Relaxed structures from a DFT study of Ni on Si's site at the Si core of the Frank partial of vacancy type in SiC (P63mc)

They can include metastable forms and reference structures, such as a clean host or a free molecule. Learned potentials proposed many of the starting structures, and made any amorphous part.

The defect in the dipole's cell (C360NiSi359, charge -1, net moment 1 μB), relaxed in r2SCAN:
720
Lattice="15.9459 -19.0004 0.0069 16.0182 19.0004 0.1043 0 0 12.3107" pbc="T T T"
Si 21.268 -10.877 0.045
Si 19.472 -8.431 0.049
C 14.19 -6.49 0.05
C 21.253 -8.99 0.054
Si 24.796 -8.017 0.069
C 19.474 -6.547 0.071
Si 15.976 -5.93 0.067
Si 21.229 -5.857 0.074
Si 26.494 -5.2 0.078
C 16.02 -4.061 0.101
C 21.236 -4.002 0.091
C 10.704 -3.71 0.067
Si 17.785 -3.439 0.106
Si 12.543 -3.337 0.102
C 26.447 -3.234 0.083
C 17.856 -1.567 0.142
Si 21.329 -0.928 0.13
C 8.99 2.869 0.119
C 19.489 3.415 0.145
Si 21.258 3.955 0.137
Si 16.032 4.058 0.148
C 10.69 5.613 0.116
Si 7.122 5.754 0.067
C 21.281 5.826 0.106
C 16.01 5.933 0.121
Si 12.458 6.385 0.118
Si 17.773 6.567 0.113
C 7.13 7.662 0.065
C 12.467 8.265 0.097
C 17.768 8.461 0.09
Si 10.659 8.699 0.088
Si 15.992 9.082 0.091
C 10.66 10.583 0.07
C 12.684 -1.511 0.183
Si 10.976 -0.868 0.233
Si 16.123 -0.935 0.155
C 16.116 0.931 0.186
C 21.232 0.9 0.24
Si 19.521 1.542 0.191
Si 14.384 1.552 0.204
C 14.291 3.414 0.16
Si 10.734 3.753 0.153
C 11.04 0.921 0.292
Si 9.22 1.027 0.397
Si 6.358 0.23 1.224
C 4.498 -0.357 1.347
C 7.996 -3.321 1.408
C 2.631 -2.903 1.447
Si 4.458 -2.307 1.42
Si 0.805 0.327 1.43
C 25.53 0.486 1.381
C 16.799 -16.749 1.473
C 18.627 -14.197 1.522
C 13.255 -14.023 1.505
Si 15.046 -13.478 1.516
Si 20.413 -13.513 1.549
C 15.05 -11.563 1.545
C 9.731 -11.115 1.521
Si 13.287 -10.827 1.538
C 7.944 -8.398 1.503
Si 11.512 -8.154 1.54
C 6.164 -5.681 1.478
Si 7.968 -5.23 1.464
C 30.922 -0.299 1.547
Si 27.328 0.553 1.5
C 6.354 2.288 1.48
Si 2.675 2.881 1.472
C 20.406 -11.584 1.575
Si 18.611 -10.993 1.563
C 18.597 -9.095 1.581
C 13.265 -8.934 1.556
C 23.924 -8.735 1.602
Si 16.829 -8.456 1.577
Si 22.12 -8.289 1.596
C 16.838 -6.568 1.603
C 22.118 -6.42 1.61
C 11.515 -6.27 1.557
Si 18.604 -5.936 1.612
Si 13.334 -5.834 1.591
Si 23.863 -5.662 1.602
C 18.633 -4.066 1.639
C 13.39 -3.985 1.636
C 23.831 -3.832 1.601
Si 15.175 -3.419 1.646
Si 20.386 -3.406 1.64
Si 9.814 -3.012 1.609
C 29.113 -2.918 1.573
Si 25.382 -2.75 1.589
Ni 24.081 -0.736 1.569
C 27.435 2.549 1.575
Si 29.228 3.048 1.583
Si 8.04 3.314 1.632
Si 23.888 3.749 1.586
C 8.033 5.225 1.618
C 23.938 5.61 1.6
Si 25.755 5.981 1.606
Si 9.779 6.108 1.646
Si 20.422 6.489 1.641
C 9.798 7.993 1.628
Si 7.983 8.387 1.606
C 15.12 8.43 1.633
C 20.42 8.377 1.622
Si 23.995 8.707 1.612
Si 13.326 8.956 1.631
Si 18.658 9.071 1.625
C 13.314 10.858 1.609
C 18.643 10.972 1.607
Si 11.504 11.331 1.604
Si 22.202 11.406 1.604
Si 16.859 11.634 1.605
C 11.487 13.254 1.592
C 16.843 13.557 1.586
Si 13.215 14.11 1.585
Si 18.64 14.172 1.578
Si 14.978 16.762 1.56
C 15.267 -1.554 1.692
C 20.466 -1.549 1.677
Si 13.543 -0.914 1.72
Si 18.72 -0.942 1.685
C 18.691 0.924 1.735
Si 16.958 1.56 1.723
C 11.678 3.326 1.704
C 22.109 3.302 1.672
C 16.895 3.438 1.69
Si 13.409 3.995 1.694
Si 18.645 4.047 1.682
C 13.371 5.848 1.661
C 18.643 5.926 1.654
Si 15.125 6.542 1.656
C 9.946 -1.179 1.801
C 13.562 0.928 1.752
Si 22.183 1.425 1.771
Si 11.825 1.51 1.805
C 8.762 -0.068 2.046
C 7.282 -0.561 2.612
Si 7.179 -2.513 2.901
Si 3.573 0.306 2.92
Si 24.672 1.152 2.872
C 14.071 -16.683 3.014
Si 15.892 -16.093 3.02
Si 12.386 -13.306 3.048
Si 8.846 -7.859 3.042
C 8.83 -5.957 3.02
Si 5.312 -4.953 3.009
C 5.346 -3.007 2.969
C 1.731 -0.323 2.96
C 3.596 2.239 3.002
Si 5.41 2.911 3.028
C 15.927 -14.167 3.051
Si 17.722 -13.552 3.065
C 17.722 -11.634 3.095
C 12.384 -11.391 3.073
Si 15.947 -10.967 3.089
Si 21.268 -10.877 3.122
Si 10.636 -10.58 3.063
C 15.935 -9.073 3.11
C 21.253 -8.99 3.129
C 10.599 -8.686 3.072
Si 14.177 -8.368 3.102
Si 19.472 -8.431 3.126
Si 24.796 -8.017 3.138
C 14.19 -6.49 3.128
C 19.474 -6.548 3.148
C 24.793 -6.145 3.135
Si 15.977 -5.93 3.145
Si 10.657 -5.576 3.096
Si 26.493 -5.201 3.118
C 10.704 -3.71 3.144
Si 22.972 -3.289 3.142
C 26.445 -3.232 3.099
Si 28.159 -2.298 3.103
C 28.137 -0.253 3.071
Si 29.999 0.363 3.092
C 24.701 3.017 3.1
Si 26.564 3.299 3.114
C 5.39 4.875 3.081
C 26.602 5.227 3.143
Si 7.122 5.754 3.144
Si 23.081 6.304 3.142
C 7.13 7.662 3.142
C 23.079 8.186 3.149
C 10.66 10.583 3.142
C 21.305 10.837 3.144
C 15.973 10.985 3.148
Si 14.173 11.566 3.144
Si 19.539 11.581 3.142
C 14.147 13.505 3.125
C 19.529 13.503 3.122
Si 15.929 14.192 3.121
C 15.909 16.12 3.101
Si 17.732 16.752 3.088
Si 21.229 -5.858 3.152
C 16.021 -4.061 3.18
C 21.237 -4.005 3.173
Si 17.786 -3.438 3.184
Si 12.543 -3.337 3.179
C 17.858 -1.566 3.221
C 23.091 -1.45 3.172
Si 16.124 -0.936 3.233
Si 21.345 -0.932 3.227
C 8.99 2.869 3.197
C 14.292 3.413 3.236
C 19.498 3.413 3.222
Si 10.734 3.753 3.23
Si 21.265 3.952 3.208
Si 16.033 4.057 3.225
C 10.69 5.613 3.193
C 21.284 5.824 3.177
C 16.01 5.933 3.198
Si 12.458 6.385 3.195
Si 17.774 6.567 3.189
C 12.467 8.265 3.174
C 17.768 8.461 3.167
Si 10.659 8.699 3.164
Si 21.325 8.942 3.156
Si 15.992 9.082 3.168
C 12.684 -1.511 3.26
Si 10.976 -0.868 3.311
C 16.12 0.93 3.262
C 21.312 0.906 3.335
Si 19.562 1.542 3.273
Si 14.386 1.552 3.28
C 11.039 0.921 3.369
Si 9.22 1.027 3.474
Si 6.357 0.23 4.302
C 4.498 -0.358 4.425
Si 7.968 -5.23 4.541
C 7.996 -3.322 4.485
C 2.631 -2.903 4.525
Si 4.458 -2.308 4.497
Si 0.804 0.325 4.512
C 25.323 0.421 4.502
C 16.798 -16.75 4.553
C 18.626 -14.198 4.6
C 13.242 -14.039 4.583
Si 15.039 -13.488 4.593
Si 20.413 -13.514 4.627
C 15.045 -11.57 4.621
C 9.732 -11.111 4.599
Si 18.611 -10.993 4.641
Si 13.287 -10.827 4.616
C 13.264 -8.934 4.633
C 7.944 -8.397 4.581
Si 11.512 -8.153 4.617
C 11.515 -6.27 4.635
C 6.164 -5.681 4.556
C 29.108 -2.923 4.647
Si 24.199 -1.103 4.622
C 30.92 -0.302 4.631
Si 27.23 0.518 4.588
C 6.354 2.288 4.558
Si 2.674 2.88 4.551
Si 14.975 16.759 4.637
C 20.406 -11.584 4.652
C 18.598 -9.095 4.66
C 23.925 -8.736 4.678
Si 16.829 -8.456 4.656
Si 22.117 -8.298 4.674
C 16.838 -6.568 4.681
C 22.113 -6.435 4.688
Si 18.605 -5.936 4.69
Si 13.334 -5.834 4.669
Si 23.86 -5.699 4.681
C 18.634 -4.066 4.718
C 13.39 -3.985 4.714
C 23.836 -3.89 4.681
Si 15.175 -3.419 4.724
Si 20.386 -3.403 4.716
Si 9.814 -3.012 4.687
Si 25.478 -2.952 4.679
C 27.385 2.512 4.653
Si 29.203 3.024 4.66
Si 8.04 3.314 4.71
Si 23.887 3.762 4.66
C 8.033 5.225 4.696
C 23.941 5.619 4.669
C 13.371 5.848 4.738
C 18.644 5.925 4.73
Si 25.758 5.986 4.684
Si 9.779 6.108 4.723
Si 15.126 6.541 4.733
Si 20.422 6.49 4.715
C 9.8 7.992 4.705
Si 7.984 8.386 4.683
C 15.121 8.429 4.711
C 20.421 8.377 4.697
Si 23.996 8.709 4.688
Si 13.327 8.955 4.708
Si 18.658 9.071 4.701
C 13.313 10.858 4.686
C 18.643 10.971 4.685
Si 11.503 11.328 4.673
Si 22.202 11.406 4.681
Si 16.858 11.634 4.683
C 11.482 13.255 4.653
C 16.842 13.556 4.663
Si 13.213 14.106 4.659
Si 18.639 14.171 4.656
C 15.266 -1.554 4.769
C 20.46 -1.545 4.763
Si 13.542 -0.914 4.797
Si 18.717 -0.94 4.765
C 13.562 0.928 4.828
C 18.701 0.926 4.805
Si 16.962 1.561 4.795
C 11.678 3.326 4.781
C 22.1 3.338 4.762
C 16.897 3.439 4.766
Si 13.41 3.995 4.77
Si 18.648 4.047 4.758
C 9.945 -1.179 4.878
Si 11.824 1.51 4.882
Si 22.187 1.489 4.934
C 8.761 -0.068 5.124
C 7.282 -0.561 5.69
Si 24.499 1.254 5.948
C 5.346 -3.007 6.047
Si 7.179 -2.514 5.979
C 1.731 -0.325 6.038
Si 3.573 0.305 5.999
C 14.054 -16.692 6.091
Si 15.883 -16.098 6.097
C 15.921 -14.172 6.128
Si 17.719 -13.555 6.142
Si 12.387 -13.303 6.126
Si 10.638 -10.579 6.141
Si 8.845 -7.859 6.12
C 8.829 -5.957 6.098
Si 5.312 -4.953 6.087
C 28.086 -0.272 6.146
C 3.595 2.238 6.08
Si 5.41 2.91 6.106
C 17.721 -11.636 6.172
C 12.386 -11.389 6.151
Si 15.945 -10.97 6.166
Si 21.267 -10.88 6.2
C 15.935 -9.075 6.187
C 21.252 -8.994 6.208
C 10.599 -8.685 6.15
Si 14.176 -8.369 6.179
Si 19.473 -8.432 6.204
Si 24.798 -8.028 6.22
C 14.19 -6.491 6.205
C 19.476 -6.546 6.226
C 24.798 -6.162 6.219
Si 15.977 -5.93 6.223
Si 21.233 -5.861 6.229
Si 10.657 -5.576 6.173
Si 26.515 -5.245 6.214
C 21.245 -3.999 6.248
C 10.703 -3.711 6.222
Si 22.985 -3.311 6.217
C 26.49 -3.32 6.211
Si 28.16 -2.326 6.187
C 23.141 -1.418 6.209
Si 29.976 0.355 6.167
C 24.71 3.078 6.186
Si 26.553 3.313 6.199
C 5.389 4.875 6.159
C 26.609 5.238 6.22
Si 7.122 5.754 6.222
Si 23.081 6.308 6.22
C 7.131 7.661 6.22
C 23.08 8.188 6.226
C 17.769 8.461 6.244
Si 10.662 8.697 6.241
Si 21.324 8.943 6.233
Si 15.992 9.081 6.245
C 10.665 10.579 6.219
C 21.304 10.837 6.222
C 15.973 10.984 6.225
Si 14.172 11.562 6.221
Si 19.539 11.581 6.22
C 14.144 13.502 6.202
C 19.528 13.502 6.199
Si 15.927 14.19 6.199
C 15.906 16.118 6.179
Si 17.73 16.75 6.166
C 16.02 -4.061 6.257
Si 17.785 -3.438 6.261
Si 12.542 -3.337 6.257
C 17.854 -1.566 6.298
C 12.683 -1.511 6.337
Si 16.121 -0.935 6.31
Si 21.344 -0.921 6.299
C 16.119 0.931 6.334
C 8.99 2.869 6.274
C 14.292 3.414 6.313
C 19.494 3.416 6.303
Si 10.734 3.753 6.307
Si 21.256 3.972 6.294
Si 16.033 4.057 6.301
C 10.69 5.613 6.27
C 21.281 5.836 6.259
C 16.011 5.932 6.274
Si 12.459 6.384 6.272
Si 17.774 6.567 6.266
C 12.469 8.263 6.251
Si 10.975 -0.868 6.388
C 11.039 0.921 6.446
C 21.272 0.91 6.431
Si 19.539 1.544 6.359
Si 14.386 1.553 6.354
Si 9.22 1.028 6.552
Si 6.358 0.229 7.38
C 4.499 -0.358 7.502
C 16.793 -16.753 7.629
C 6.163 -5.681 7.633
Si 7.968 -5.23 7.619
C 7.996 -3.322 7.563
C 2.63 -2.904 7.602
Si 4.458 -2.308 7.575
Si 0.799 0.323 7.587
C 25.258 0.456 7.554
C 6.354 2.288 7.636
Si 2.672 2.878 7.627
C 18.624 -14.199 7.677
C 13.24 -14.041 7.661
Si 15.036 -13.49 7.672
Si 20.412 -13.515 7.704
C 15.045 -11.571 7.7
C 20.405 -11.586 7.73
C 9.733 -11.109 7.677
Si 18.61 -10.994 7.718
Si 13.287 -10.827 7.694
C 18.598 -9.096 7.737
C 13.264 -8.934 7.711
Si 16.828 -8.457 7.733
C 7.944 -8.398 7.659
Si 11.512 -8.153 7.696
C 11.515 -6.27 7.712
Si 13.334 -5.834 7.746
C 29.112 -2.929 7.73
Si 24.211 -1.1 7.714
C 30.907 -0.306 7.704
Si 27.189 0.524 7.661
C 27.375 2.514 7.73
Si 29.194 3.021 7.739
Si 23.886 3.778 7.745
C 11.493 13.228 7.749
C 16.84 13.556 7.741
Si 13.215 14.098 7.741
Si 18.638 14.171 7.734
Si 14.974 16.756 7.717
C 23.925 -8.74 7.758
Si 22.118 -8.3 7.752
C 16.839 -6.569 7.758
C 22.114 -6.435 7.766
Si 18.605 -5.936 7.768
Si 23.862 -5.703 7.759
C 18.635 -4.065 7.794
C 13.389 -3.985 7.791
C 23.838 -3.887 7.759
Si 15.173 -3.418 7.801
Si 20.388 -3.405 7.794
Si 9.814 -3.012 7.764
Si 25.488 -2.964 7.753
C 15.263 -1.554 7.845
C 20.47 -1.548 7.829
Si 18.716 -0.94 7.838
Si 8.041 3.314 7.787
C 22.097 3.346 7.839
C 16.893 3.439 7.844
Si 13.409 3.995 7.848
Si 18.643 4.05 7.838
C 8.033 5.225 7.774
C 23.938 5.63 7.751
C 13.372 5.847 7.816
C 18.643 5.928 7.809
Si 25.758 5.99 7.763
Si 9.78 6.108 7.801
Si 15.127 6.54 7.81
Si 20.421 6.495 7.796
C 9.801 7.993 7.784
Si 7.985 8.384 7.762
C 15.123 8.427 7.788
C 20.42 8.381 7.777
Si 23.996 8.708 7.767
Si 13.33 8.951 7.786
Si 18.658 9.072 7.78
C 13.318 10.851 7.765
C 18.642 10.972 7.762
Si 11.509 11.315 7.76
Si 22.202 11.406 7.759
Si 16.858 11.634 7.761
Si 13.541 -0.914 7.874
C 13.561 0.929 7.904
C 18.68 0.925 7.884
Si 16.95 1.561 7.873
C 11.678 3.326 7.858
C 9.946 -1.179 7.956
Si 11.824 1.511 7.959
Si 22.159 1.496 8.019
C 8.762 -0.068 8.202
C 7.282 -0.561 8.768
C 5.346 -3.007 9.125
Si 7.179 -2.513 9.057
C 1.732 -0.325 9.112
Si 3.574 0.305 9.074
Si 24.468 1.255 9.061
C 14.052 -16.693 9.168
Si 15.882 -16.098 9.174
C 15.92 -14.173 9.206
Si 17.718 -13.555 9.22
Si 12.386 -13.304 9.205
C 17.72 -11.636 9.25
C 12.386 -11.389 9.228
Si 15.944 -10.97 9.244
Si 10.637 -10.579 9.219
C 10.599 -8.685 9.228
Si 8.845 -7.859 9.198
C 8.829 -5.957 9.176
Si 5.312 -4.953 9.164
C 28.072 -0.271 9.216
Si 29.97 0.355 9.24
C 3.596 2.238 9.156
Si 5.41 2.91 9.183
C 5.389 4.875 9.236
Si 17.731 16.75 9.243
Si 21.267 -10.879 9.278
C 15.934 -9.075 9.264
C 21.252 -8.993 9.286
Si 14.176 -8.369 9.257
Si 19.473 -8.432 9.282
Si 24.798 -8.027 9.299
C 14.19 -6.491 9.283
C 19.476 -6.546 9.303
C 24.797 -6.16 9.298
Si 15.976 -5.93 9.3
Si 21.232 -5.861 9.307
Si 10.657 -5.576 9.251
Si 26.514 -5.244 9.297
C 16.019 -4.061 9.334
C 21.243 -4 9.325
C 10.704 -3.71 9.3
Si 17.784 -3.438 9.338
Si 12.543 -3.337 9.335
Si 22.983 -3.309 9.299
C 26.487 -3.319 9.29
Si 28.156 -2.325 9.266
C 23.134 -1.417 9.266
C 24.706 3.078 9.267
Si 26.549 3.31 9.281
C 26.607 5.237 9.298
C 10.691 5.613 9.348
Si 7.122 5.754 9.3
C 21.28 5.837 9.338
Si 23.081 6.307 9.304
Si 17.773 6.568 9.345
C 7.131 7.661 9.299
C 23.08 8.188 9.306
C 12.469 8.263 9.329
C 17.769 8.462 9.323
Si 10.662 8.697 9.322
Si 21.324 8.943 9.313
Si 15.992 9.081 9.323
C 10.664 10.579 9.304
C 21.304 10.837 9.3
C 15.973 10.984 9.304
Si 14.172 11.562 9.301
Si 19.539 11.581 9.298
C 14.144 13.502 9.284
C 19.528 13.502 9.277
Si 15.928 14.19 9.278
C 15.907 16.118 9.257
C 17.851 -1.567 9.37
C 12.684 -1.511 9.416
Si 16.119 -0.935 9.385
Si 21.335 -0.92 9.374
C 16.111 0.931 9.413
Si 19.518 1.544 9.434
Si 14.381 1.553 9.433
C 8.99 2.869 9.352
C 14.29 3.414 9.391
C 19.489 3.417 9.38
Si 10.734 3.753 9.385
Si 21.253 3.971 9.375
Si 16.031 4.058 9.38
C 16.01 5.933 9.353
Si 12.459 6.384 9.351
Si 10.976 -0.868 9.466
C 11.04 0.921 9.524
C 21.237 0.906 9.498
Si 9.221 1.028 9.63
Si 6.358 0.23 10.457
C 7.996 -3.321 10.641
C 4.498 -0.358 10.58
C 25.271 0.438 10.635
C 16.798 -16.751 10.704
C 13.24 -14.04 10.739
Si 15.037 -13.489 10.75
C 7.944 -8.398 10.737
C 6.164 -5.681 10.711
Si 7.968 -5.23 10.697
C 2.631 -2.903 10.68
Si 4.458 -2.308 10.653
Si 0.804 0.325 10.659
Si 27.199 0.521 10.746
C 6.354 2.288 10.713
Si 2.674 2.88 10.704
C 18.626 -14.198 10.754
Si 20.412 -13.514 10.782
C 15.045 -11.57 10.778
C 20.405 -11.584 10.808
C 9.732 -11.112 10.754
Si 18.611 -10.993 10.795
Si 13.287 -10.827 10.771
C 18.598 -9.095 10.814
C 13.264 -8.934 10.789
C 23.925 -8.736 10.838
Si 16.828 -8.456 10.81
Si 22.117 -8.297 10.83
Si 11.512 -8.153 10.773
C 16.838 -6.569 10.835
C 22.113 -6.433 10.844
C 11.515 -6.27 10.79
Si 18.604 -5.936 10.845
Si 13.334 -5.834 10.824
Si 23.859 -5.695 10.837
C 23.833 -3.885 10.837
Si 9.814 -3.012 10.842
Si 25.472 -2.941 10.825
C 29.109 -2.923 10.811
Si 24.179 -1.092 10.808
C 30.921 -0.303 10.772
C 27.378 2.511 10.809
Si 29.198 3.022 10.818
Si 23.885 3.758 10.831
C 23.939 5.617 10.835
Si 25.757 5.985 10.842
Si 7.984 8.386 10.841
Si 23.996 8.708 10.846
C 13.314 10.858 10.844
C 18.642 10.972 10.841
Si 11.503 11.328 10.845
Si 22.202 11.406 10.837
Si 16.858 11.634 10.839
C 11.483 13.254 10.842
C 16.842 13.556 10.819
Si 13.213 14.106 10.822
Si 18.639 14.171 10.812
Si 14.975 16.759 10.794
C 18.631 -4.067 10.87
C 13.39 -3.984 10.869
Si 15.175 -3.418 10.879
Si 20.382 -3.405 10.871
C 15.266 -1.553 10.924
C 20.45 -1.551 10.895
Si 18.708 -0.94 10.912
Si 8.041 3.313 10.865
C 11.678 3.326 10.936
C 22.096 3.333 10.911
C 16.89 3.44 10.922
Si 13.409 3.995 10.927
Si 18.641 4.05 10.916
C 8.033 5.225 10.851
C 13.371 5.848 10.894
C 18.642 5.927 10.888
Si 9.78 6.108 10.879
Si 15.126 6.541 10.889
Si 20.421 6.492 10.877
C 9.8 7.992 10.862
C 15.121 8.429 10.867
C 20.42 8.379 10.856
Si 13.327 8.955 10.864
Si 18.658 9.071 10.858
C 9.946 -1.179 11.034
Si 13.543 -0.914 10.953
C 13.562 0.929 10.985
C 18.668 0.925 10.961
Si 11.824 1.51 11.038
Si 16.944 1.561 10.952
Si 22.164 1.472 11.058
C 8.762 -0.068 11.279
C 7.282 -0.561 11.846
Si 7.179 -2.513 12.134
C 14.069 -16.684 12.243
Si 15.891 -16.093 12.249
Si 5.312 -4.953 12.242
C 5.346 -3.007 12.202
C 1.731 -0.323 12.19
Si 3.573 0.306 12.152
Si 24.537 1.185 12.19
C 3.596 2.239 12.234
C 15.926 -14.168 12.283
Si 17.722 -13.552 12.297
Si 12.386 -13.304 12.282
C 17.722 -11.634 12.327
C 12.385 -11.389 12.306
Si 15.947 -10.967 12.321
Si 10.637 -10.581 12.296
C 15.935 -9.073 12.341
C 10.599 -8.686 12.306
Si 14.176 -8.368 12.335
Si 8.846 -7.859 12.276
C 8.83 -5.957 12.254
Si 10.657 -5.576 12.329
Si 28.16 -2.298 12.347
C 23.08 -1.437 12.306
C 28.142 -0.259 12.281
Si 29.999 0.36 12.308
Si 5.41 2.911 12.261
C 5.39 4.875 12.313
C 15.909 16.12 12.334
Si 17.732 16.752 12.321
C 24.793 -6.145 12.379
Si 22.969 -3.28 12.376
C 24.709 3.044 12.355
Si 26.558 3.3 12.363
C 26.606 5.232 12.375
Si 23.081 6.301 12.381
C 23.08 8.184 12.384
Si 21.325 8.942 12.391
C 21.305 10.837 12.378
C 15.973 10.985 12.381
Si 14.173 11.566 12.378
Si 19.539 11.581 12.376
C 14.147 13.505 12.361
C 19.529 13.503 12.355
Si 15.929 14.192 12.355
